* TaSbO$_{5}$ [No. 107]: PET-OMat-S+D3(BJ) (machine-learned potential) (remark: without LO-TO splitting) top zone-centre optical mode 1002 1/cm